Calculated properties

Crystal	Symmetry	Method	Result
barium platinum tin arsenide BaPt2SnAs	P21/m	r2SCAN	Ba-site V_zz -5.11 ×10²¹ V/m²; asymmetry parameter η of the Ba EFG tensor 0.20; size of the Ba NMR quadrupolar coupling C_Q 29.2 MHz; Ba NQR frequency ν_NQR (highest line) 14.7 MHz; Sn-site V_zz 4.31 ×10²¹ V/m²; asymmetry parameter η of the Sn EFG tensor 0.04
B2K2O10Se3	Pnma	r2SCAN	K-site V_zz -1.36 ×10²¹ V/m²; asymmetry parameter η of the K EFG tensor 0.78; size of the K NMR quadrupolar coupling C_Q 1.99 MHz; K NQR frequency ν_NQR (highest line) 1.09 MHz; B-site V_zz -0.54 ×10²¹ V/m²; asymmetry parameter η of the B EFG tensor 0.19